HSE06 predicts that Hf on Ge's site next to Y on Ge's site in alpha-quartz GeO2 (P3121) (remark: the host may rearrange around Hf_Ge–Y_Ge(+2); Y_Ge can rearrange into a lower defect; the host may rearrange around Y_Ge(+2); a lower state of Y_Ge(+2) may be missing) has a binding energy (positive if they attract) (Hf_Ge(0) + Y_Ge(+2) → Hf_Ge–Y_Ge(+2)) of 0.44 eV. HSE06 predicts that the boron–oxygen complex (B_Ga–O_As) in zinc-blende GaAs (F-43m) (remark: the host may rearrange around O_As(-1)) has a binding energy (positive if they attract) (B_Ga(0) + O_As(-1) → B_Ga–O_As(-1)) of 0.72 eV. HSE06 gives the aluminum–zinc complex (Al_Sn–Zn_Sn) in cassiterite (SnO2) a binding energy (positive if they attract) (Al_Sn(-1) + Zn_Sn(-1) → Al_Sn–Zn_Sn(-2)) of 0.22 eV and a binding energy (positive if they attract) (Al_Sn(-1) + Zn_Sn(-2) → Al_Sn–Zn_Sn(-3)) of -0.71 eV. HSE06 gives the gallium–nitrogen complex (Ga_Ge–N_Ge) in diamond-cubic Ge (Fd-3m) a binding energy (positive if they attract) (Ga_Ge(-1) + N_Ge(+1) → Ga_Ge–N_Ge(0)) of 0.87 eV, a binding energy (positive if they attract) (Ga_Ge(-1) + N_Ge(0) → Ga_Ge–N_Ge(-1)) of 0.57 eV and a binding energy (positive if they attract) (Ga_Ge(-1) + N_Ge(-1) → Ga_Ge–N_Ge(-2)) of 0.26 eV. HSE06 gives the carbon–nitrogen complex (C_Si–N_C) in β-SiC a binding energy (positive if they attract) (C_Si(0) + N_C(+1) → C_Si–N_C(+1)) of 0.05 eV and a binding energy (positive if they attract) (C_Si(0) + N_C(+1) + e⁻ → C_Si–N_C(0)) of 0.53 eV. HSE06 gives the boron–zirconium complex (B_Si–Zr_Si) in quartz (SiO2) (P3221) (remark: the host may rearrange around B_Si–Zr_Si(+1)) a binding energy (positive if they attract) (Fermi level at the valence band's top) of 0.58 eV. HSE06 predicts that the arsenic–germanium complex (As_Si–Ge_Si) in diamond cubic Si (Fd-3m) has a binding energy (positive if they attract) (As_Si(+1) + Ge_Si(0) → As_Si–Ge_Si(+1)) of 0.01 eV. HSE06 predicts that the phosphorus–vacancy complex (P_Si–Vac_Si) in tetragonal HfSiO4 (I41/amd) (remark: P_Si–v_Si(-3) may not be converged; P_Si–v_Si can rearrange into a lower defect; v_Si(-4) may not be converged; v_Si can rearrange into a lower defect) has a binding energy (positive if they attract) (P_Si(+1) + v_Si(-4) → P_Si–v_Si(-3)) of 0.94 eV. r2SCAN predicts that the vacancy–hydrogen complex (Vac_Hf–H_i) in monoclinic HfO2 (remark: the host may rearrange around v_Hf–H_i(-5); v_Hf–H_i(-5) may not be converged; v_Hf(-4) may not be converged) has a binding energy (positive if they attract) (v_Hf(-4) + H_i(-1) → v_Hf–H_i(-5)) of 0.08 eV. HSE06 gives the lanthanum–hydrogen complex (La_Al–H_i) in alpha-Al2O3 (R-3c) a binding energy (positive if they attract) (La_Al(+1) + H_i(+1) → La_Al–H_i(+2)) of 0.11 eV, a binding energy (positive if they attract) (La_Al(0) + H_i(+1) → La_Al–H_i(+1)) of 0.46 eV and a binding energy (positive if they attract) (La_Al(0) + H_i(-1) → La_Al–H_i(-1)) of 0.15 eV. PBE0 gives the hafnium–vacancy complex (Hf_In–Vac_Ga) in monoclinic ZnGaInO4 (P2/m) (an ordered alloy) (remark: Hf_In–v_Ga can rearrange into a lower defect; v_Ga can rearrange into a lower defect) a binding energy (positive if they attract) (Hf_In(+1) + v_Ga(-3) → Hf_In–v_Ga(-2)) of 1.11 eV. HSE06 gives Sr on Zr's site next to interstitial H in monoclinic ZrO2 (P21/c) a binding energy (positive if they attract) (Fermi level at mid-gap) of 0.68 eV and a binding energy (positive if they attract) (Fermi level at the conduction band's bottom) of -0.07 eV. PBE0 gives the beryllium–hydrogen complex (Be_Al–H_i) in w-AlN a binding energy (positive if they attract) (Be_Al(-1) + H_i(+1) → Be_Al–H_i(0)) of 1.93 eV and a binding energy (positive if they attract) (Be_Al(-1) + H_i(-1) → Be_Al–H_i(-2)) of -0.48 eV. r2SCAN predicts that the chlorine–sodium complex (Cl_Te–Na_Cd) in cubic CdTe has a binding energy (positive if they attract) (Cl_Te(+1) + Na_Cd(-1) → Cl_Te–Na_Cd(0)) of 0.89 eV. r2SCAN gives the arsenic–indium complex (As_N–In_Ga) in wurtzite GaN (P63mc) a binding energy (positive if they attract) (As_N(+1) + In_Ga(0) → As_N–In_Ga(+1)) of -0.19 eV and a binding energy (positive if they attract) (As_N(0) + In_Ga(0) → As_N–In_Ga(0)) of -0.25 eV. r2SCAN predicts that the aluminum–silicon complex (Al_Zr–Si_Hf) in monoclinic ordered Hf0.5Zr0.5O2 (Pc) (an ordered alloy) (remark: some electrons of Al_Zr–Si_Hf(-2) may be the host's own) has a binding energy (positive if they attract) (Al_Zr(-1) + Si_Hf(-1) → Al_Zr–Si_Hf(-2)) of 0.24 eV. r2SCAN predicts that the aluminum–boron complex (Al_Si–B_Si) in sinoite (Si2N2O) has a binding energy (positive if they attract) (Al_Si(0) + B_Si(0) → Al_Si–B_Si(0)) of 0.42 eV, a binding energy (positive if they attract) (Al_Si(-1) + B_Si(0) → Al_Si–B_Si(-1)) of 0.30 eV and a binding energy (positive if they attract) (Al_Si(-1) + B_Si(-1) → Al_Si–B_Si(-2)) of -0.63 eV. PBE0 predicts that the silicon–vacancy complex (Si_Ga–Vac_O) in β-Ga2O3 has a binding energy (positive if they attract) (Si_Ga(+1) + v_O(0) → Si_Ga–v_O(+1)) of -1.07 eV. r2SCAN predicts that the nitrogen–silicon complex (N_O–Si_Al) in rhombohedral AlLaO3 has a binding energy (positive if they attract) (N_O(+3) + Si_Al(+1) → N_O–Si_Al(+4)) of 0.04 eV, a binding energy (positive if they attract) (N_O(0) + Si_Al(+1) → N_O–Si_Al(+1)) of 0.29 eV and a binding energy (positive if they attract) (N_O(-1) + Si_Al(+1) → N_O–Si_Al(0)) of 0.51 eV. HSE06 predicts that the vacancy–vacancy complex (Vac_O–Vac_O) in bixbyite Y2O3 has a binding energy (positive if they attract) (Fermi level at the host's own trapped hole's level) of -0.97 eV, a binding energy (positive if they attract) (Fermi level at mid-gap) of -0.52 eV, a binding energy (positive if they attract) (Fermi level at the conduction band's bottom) of -0.04 eV and a binding energy (positive if they attract) (between neutral defects) of 0.05 eV. HSE06 gives the silver–vacancy complex (Ag_Zn–Vac_Zn) in sphalerite (ZnS) (remark: Ag_Zn–v_Zn can rearrange into a lower defect) a binding energy (positive if they attract) (Ag_Zn(-1) + v_Zn(0) → Ag_Zn–v_Zn(-1)) of 0.61 eV, a binding energy (positive if they attract) (Ag_Zn(-1) + v_Zn(-1) → Ag_Zn–v_Zn(-2)) of 0.10 eV and a binding energy (positive if they attract) (Ag_Zn(-1) + v_Zn(-2) → Ag_Zn–v_Zn(-3)) of -0.91 eV. r2SCAN gives a vacancy of As next to a vacancy of B in cubic BAs (F-43m) (remark: v_As–v_B(-2) can rearrange into a lower defect; v_As–v_B can rearrange into a lower defect; v_As(-1) can rearrange into a lower defect) a binding energy (positive if they attract) (v_As(-1) + v_B(-1) → v_As–v_B(-2)) of 2.28 eV. HSE06 predicts that the tin–fluorine complex (Sn_In–F_i) in bixbyite In2O3 (Ia-3) (remark: Sn_In–F_i(+1) is lower with its parts further apart; F_i(+1) can rearrange into a lower defect; F_i can rearrange into a lower defect) has a binding energy (positive if they attract) (Fermi level at the host's own trapped hole's level) of -0.26 eV. HSE06 predicts that the beryllium–zinc complex (Be_Ga–Zn_Ga) in CuAu-type In0.5Ga0.5As (an ordered alloy) has a binding energy (positive if they attract) (Fermi level at the valence band's top) of -0.26 eV, a binding energy (positive if they attract) (Fermi level at mid-gap) of -0.26 eV, a binding energy (positive if they attract) (Fermi level at the conduction band's bottom) of -0.26 eV and a binding energy (positive if they attract) (between neutral defects) of -0.26 eV.